Simulation summary

ZrO2:Y,Gd (P21/c monoclinic), Y on 3.12% and Gd on 3.12% of cation sites, compensating vacancies on 1.56% of O sites, stress-free, one quasi-random Zr30YGdO63 cell by HSE06 on r²SCAN+rVV10 geometries (remark: not checked against measurements; 4f levels left out) -> highest filled level relative to the polar Pca21 phase's (aligned at the anions) 0.01 eV, lowest empty level relative to the polar Pca21 phase's (aligned at the anions) 0.36 eV
ZrO2 in the tetragonal P42/nmc structure with Pr replacing 6.25% of the cations, charge-balanced by vacancies on 1.56% of the O sites, stress-free, one quasi-random Zr30Pr2O63 cell by HSE06 on r²SCAN+rVV10 geometries (remark: not checked against measurements; 4f levels left out) -> highest filled level relative to the polar Pca21 phase's (aligned at the anions) -0.07 eV, lowest empty level relative to the polar Pca21 phase's (aligned at the anions) 0.63 eV
monoclinic (P21/c) Hf0.25Zr0.75O2 with Ga on 6.25% of the cation sites and compensating vacancies on 1.56% of the O sites, stress-free, one quasi-random Zr23Hf7Ga2O63 cell by HSE06 on r²SCAN+rVV10 geometries (remark: not checked against measurements) -> highest filled level relative to the polar Pca21 phase's (aligned at the anions) 0.02 eV, lowest empty level relative to the polar Pca21 phase's (aligned at the anions) 0.14 eV
ZrO2, tetragonal, S.G. P42/nmc, cation sites 3.12% Si and 3.12% Ti, stress-free, one quasi-random Zr30SiTiO64 cell by HSE06 on r²SCAN+rVV10 geometries (remark: not checked against measurements; the polar phase is strongly distorted) -> highest filled level relative to the polar Pca21 phase's (aligned at the anions) -0.08 eV, lowest empty level relative to the polar Pca21 phase's (aligned at the anions) 0.10 eV